Computed values

Calculations on V_S + F near the interface of amorphous SiO2 on single-layer MoS2 (1.5 Å from interface 1, on the MoS2 monolayer side) with HSE06+D3(BJ) (remark: one site in one model; a broken-symmetry spin state; includes a wider rearrangement of the stack; not checked against measurements) yield a binding energy (positive if bound) relative to interstitial F 0.3 Å into the amorphous SiO2 (Fermi level at the CBM of monolayer MoS2) of -0.05 eV. Calculations on a Ga atom (bonded to 4 O; 3.95 Å from the defect) at an O vacancy (charge +2; the missing O was bonded to 2 Ga and 1 Zn; nearest metals Ga at 2.3 Å, Zn at 2.4 Å, Ga at 2.6 Å, Ga at 3.5 Å and Ga at 3.6 Å) in a-InGaZnO (In:Ga:Zn = 1:4:1) with r2SCAN meta-GGA (remark: not checked against measurements; a learned potential made the glass; without the cell's charged background, about 0.2 eV higher per unit of positive charge; with the core hole its sign may differ) yield an initial-state Ga 1s binding-energy shift (relative to its element's mean in the defect-free film) of -0.14 eV and an initial-state Ga 1s binding-energy shift (relative to the same atom without the defect) of -0.03 eV. With DD-r2SCAN, we obtain for the V_O-Sr_Hf complex in monoclinic hafnium oxide (P21/c, #14) (most favourable atomic arrangement for each defect charge) (remark: the supercell may bias an open shell's anisotropy; not checked against measurements) a lowest principal value of the elastic dipole (positive if it expands the crystal) (charge -1, Fermi level at the valence band top) of 6.1 eV, a middle principal value of the elastic dipole (positive if it expands the crystal) (charge -1, Fermi level at the valence band top) of 11.4 eV and a highest principal value of the elastic dipole (positive if it expands the crystal) (charge -1, Fermi level at the valence band top) of 19.1 eV. Calculations on a C atom (in C6H14N; bonded to 3 H and C; C-C 1.54 Å; one of 2 alike) of the adsorbed product of the step SiH3(NiPr2) → SiH3* + NiPr2* on bare (10-10) face of AlN (coverage 1.08 × 10¹⁴ cm⁻²) with HSE06 ΔSCF on r2SCAN+rVV10 geometries (remark: not checked against measurements; the product may have lower forms) yield a core-level C 1s binding-energy shift (relative to C bonded to 3 H and C in gaseous SiH3(NiPr2)) of -0.51 eV. With r2SCAN-D4//ωB97X-D3(BJ), we obtain for the gas-phase dissociative ionization e⁻ + Sc(iPr)Cl2 → Sc(iPr)Cl + Cl⁺ + 2 e⁻ (remark: not checked against measurements) a thermochemical threshold energy at 0 K of 18.42 eV. With HISS, we obtain for the V_O-C_Si complex in α-quartz silica (P3221, #154) (net spin moment: 0 μB for charge 0, 1 μB for charge -1, metastable defect configuration for charge -1) (remark: this method missed its lab check) a transition level above valence band (0/-1) of 8.17 eV and a transition level below conduction band (0/-1) of 0.81 eV. Calculations on a Ga atom (with a share of the trapped electrons; neighbours O at 1.92, 1.94 and 2.05 Å; nearest metal In at 2.87 Å; 2.45 Å from the defect) at interstitial H (charge -1; as a hydroxyl; nearest metals Ga at 2.4 Å, Ga at 2.5 Å, In at 2.6 Å, In at 2.7 Å and Zn at 3.2 Å) in a-InGaZnO (In:Ga:Zn = 3:1:2) with HSE06 ΔSCF on r2SCAN geometries (remark: not checked against measurements; a learned potential made the glass; it may ionize in a larger cell; metals trap two of the electrons, and in HSE06 such forms are almost never as stable as charge +1; without the cell's charged background, about 0.2 eV higher per unit of positive charge) yield a core-level Ga 2p binding-energy shift (relative to its element's mean in the defect-free film) of -0.67 eV. With TASK, we obtain for a Ge vacancy with added 3 H near the interface of pseudomorphic Si0.5Ge0.5 on Si(001) (3.5 Å into the Si0.5Ge0.5 from interface 1) (remark: one site in one model; the same calculation in HSE06 missed its lab check) a transition level above valence band of Si0.5Ge0.5 (0/-1) of 0.26 eV. With DFT (PBEsol), we obtain for wurtzite Al0.75Sc0.25N co-doped with Mg (4.17% of cation sites) and Si (4.17% of cation sites) (unstressed, one Al32Sc12Si2Mg2N48 SQS, uniform polarity inversion across the flat-layer hexagonal state) (remark: the same calculation in r2SCAN+rVV10 missed its lab check; real films switch at far lower fields) an intrinsic coercive field from the path's steepest slope (forward) of 13.5 MV/cm and an intrinsic coercive field from the path's steepest slope (backward) of 13.1 MV/cm. Calculations on the gas-phase ligand exchange Mo((CH3)3CN)2(N(CH3)2)2 + AlH(CH3)2 → MoH((CH3)3CN)2(N(CH3)2) + Al(N(CH3)2)(CH3)2 with ωB97M-V//ωB97X-D3(BJ) (remark: not checked against measurements) yield a reaction enthalpy at 298 K of -47.9 kJ/mol, a Gibbs energy of reaction at 100 °C and 1 bar of -45.2 kJ/mol, a Gibbs energy of reaction at 200 °C and 1 bar of -45.4 kJ/mol, a Gibbs energy of reaction at 300 °C and 1 bar of -45.7 kJ/mol and a Gibbs energy of reaction at 400 °C and 1 bar of -46.1 kJ/mol. With HSE06 hybrid DFT, we obtain for a Ge atom (bonded to 1 H at 1.51 Å, 1 O at 1.78 Å and 2 Ge at 2.41 to 2.42 Å; bonded to the added H; 1.0 Å into the Ge from the interface) at interstitial H (charge -1; 0.1 Å into the amorphous GeO2 from the interface) in a stack of GeO2/Ge(001) (remark: one small model of the interface; includes a wider rearrangement of the stack; atoms move off their sites) an intrinsic-atomic-orbital (IAO) charge of Ge (ground state) of 0.58 e. With DD-PBE0 on HSE06 geometries, we obtain for the V_O-B_Mg complex in rock-salt magnesium oxide (charge 0, spin 1/2, about Cs symmetry, nucleus: O with 1 B at 1.50 Å and 5 Mg at 2.09 to 2.40 Å, 1.5 Å from the atom with the most spin, mean of 2 alike) an isotropic ¹⁷O hyperfine coupling a of -18.4 MHz, an axial ¹⁷O hyperfine coupling b (A∥ = a + 2b) of -6.50 MHz, a quadrupole coupling eQVzz/h of ¹⁷O of -4.10 MHz and a net spin on the atom (in its Voronoi cell) of 0.025 electrons.